Nd3 O7 Ta1(101) surface [Cmcm, No. 63] | r²SCAN+rVV10 | E_surf: 1.24 J/m2
O7 Ru2 Sr3 [I4/mmm, No. 139] | r2SCAN | ρλ figure of merit: 32.3 10⁻¹⁶ Ω m² | minimum ρλ over the transport axes: 21.7 10⁻¹⁶ Ω m² | majority-minus-minority spin polarisation of the current: -72 %
As2 K2 Pd1 [Cmcm, No. 63] | r2SCAN | V/N: 28.2 Å³/atom
K3 O4 Pd2 [Cmcm, No. 63] | Meep, on r²SCAN | contrast of the reticle's dense line/space pattern: 97.5 % | reticle-induced offset in best focus between two pitches: 7.3 nm
Bi6 O8 S1 [R-3, No. 148] | r²SCANh | formation energy per atom: -1.14 eV/atom
Ni2 Si1 Sr1 [P63/mmc, No. 194] | r²SCAN+rVV10 | bulk modulus B0: 89 GPa
Si1 Ta2 [Pnma, No. 62], spin-orbit: if heavy | the Boltzmann equation for a metal (r²SCAN, scaled by Ziman's formula, with PBEsol's spin-orbit correction) | r2SCAN Ziman electron-phonon resistivity at 77 K, SOC-corrected where applicable: 5.46 micro-ohm cm
Ga1 Rh1 Ta1 [P-62m, No. 189] | the Boltzmann equation for a metal (on r²SCAN's electron-phonon coupling, with PBEsol's spin-orbit correction) | electron mean free path λ at room temperature (r2SCAN, with any SOC correction): 3.0 nm | phonon-limited electrical resistivity at room temperature (r2SCAN, including any spin-orbit correction): 90.62 micro-ohm cm | r2SCAN resistivity of a square wire of width 8 nm at room temperature, including any spin-orbit correction: 59.1 micro-ohm cm | electron transport relaxation time τtr at room temperature (Drude model, r2SCAN, incl. any SOC correction): 5.7 fs | electrical resistivity anisotropy ratio (max/min): 2.62 | intrinsic (phonon-limited) resistivity along the easy transport direction at room temperature: 53.27 micro-ohm cm
Pd6 Si1 [Cmcm, No. 63] | r²SCAN, from the optical spectrum | conduction-electron plasma energy: 3.54 eV
K2Zn5As4 [Cmcm] | Boltzmann equation in r²SCAN+rVV10 | wave-like tunneling fraction of the lattice thermal conductivity at room temperature from r2SCAN with van der Waals corrections: 18.47 % | κph anisotropy ratio (max/min, 300 K, r2SCAN-BTE): 1.26 | minimum over directions of the lattice thermal conductivity κl at room temperature from r2SCAN Boltzmann transport: 1.33 W/mK | mean relative phonon linewidth at room temperature (dispersion-corrected r2SCAN): 4.5 % | average lattice thermal conductivity at room temperature from the Boltzmann transport equation with r2SCAN: 1.54 W/mK
Ni2Zn3Ge [Fd-3m], (311) surface, no spin | r2SCAN | E_surf: 1.35 J/m2
ordered Mg0.5Hg0.5O [R-3m, No. 166], temperature: 300 | Boltzmann equation in PET-MAD, on a structure that the potential relaxed and DFT didn't | κC/(κP + κC) at room temperature (phonon BTE, ML potential): 0.85 % | Γ_4ph/Γ_total of heat-carrying modes (300 K, BTE, ML potential): 4.5 % | thermal-conductivity-weighted median phonon mean free path at room temperature from the BTE with a machine-learning interatomic potential: 41.0 nm | aa component of the lattice thermal conductivity tensor at room temperature (phonon Boltzmann equation, ML interatomic potential): 19.01 W/mK | BTE-calculated LTC along the b axis at room temperature using a machine-learning force field (MLFF): 19.01 W/mK | κph ∥ c (300 K, BTE, ML potential): 29.43 W/mK